When Nb substituting for Ta in TaVW4Mo2 [P-4m2] (1 in 4) is calculated with r2SCAN, the energy of substitution is 0.1 eV.